First-principles data

formula, space group, case, method, remark, result
In3TeSeS2, P1, -, LDA, -, density of states within about 0.4 eV of the Fermi level 0.236 states/eV per atom
TaCo4Al5, "P4/mmm, tetragonal", +1% equibiaxial strain in (001), PBEsol, -, "density of states within about 0.2 eV of the Fermi level 0.521 states/eV per atom; energy relative to the unstrained cell 2.519 meV/atom; mean in-plane stress, positive in tension 2.991 GPa"
In3Ga2BAs6, "P3m1, trigonal", -, PET-OMAD-S (machine-learned potential), -, bulk modulus 61 GPa
BaSrPbRuO6, F-43m, -, r²SCAN, not the ground state, calculated band gap 0.00 eV
Mo2Ti3Hf2N7, "R3m, rhombohedral", -, r²SCAN, -, energy of formation -1.41 eV/atom
ordered Sn0.5Ge1.5Pb3, "I-4m2, tetragonal", -1.5% equibiaxial strain in (001), r²SCAN, -, strain normal to the (001) plane 1.740 %
BaSrCo4O8, "P-3, trigonal", +3% strain applied along the [0001] axis, r²SCAN, -, largest spin moment on one atom 2.545 μB
VTi2Si2C5, "P3m1, trigonal", -, PBEsol, -, bulk modulus 192 GPa
KSe3, "C2, monoclinic", -, HSE06, doubtful: it includes the strain energy of another functional's geometry, energy of formation -0.51 eV/atom
LiSeAsS, "Cm, monoclinic", -0.5% equibiaxial strain in (100), MN12-SX, -, onset of strong absorption (10 per μm) 1.020 eV; reflectance at 589 nm 37.52 %; refractive index at 589 nm 2.751; extinction coefficient at 589 nm 1.882; refractive index at 193 nm 2.020; extinction coefficient at 193 nm 1.415
Mg2V3O8, "C2/m, monoclinic", -3% equibiaxial strain in (001), HSE06, -, net moment 0.08 μB/atom
ordered In0.5Ga0.5As, "P3m1, trigonal", "(10-10) in-plane biaxial strain of +2.4%, no out-of-plane cell relaxation", r²SCAN, -, "energy relative to the unstrained cell 12.56 meV/atom; mean in-plane stress, positive in tension 3.197 GPa"
Sc2ZnAl, "P4/mmm, tetragonal", -, GAM, -, transverse speed of sound in a polycrystal 3.768 km/s; elastic Debye temperature 465.8 K
Ag2ZnGeSe4, I-42m, -, BEEF-vdW, -, energy of formation -0.30 eV/atom
KAgO2, "Pmmm, orthorhombic", -1% equibiaxial strain in (001), TASK, -, hole mass (harmonic mean over directions) 1.827 m_e
RbIF6, "R-3m, rhombohedral", -, revM11, -, calculated smallest direct gap 10.59 eV; median energy of the optical transitions 15.27 eV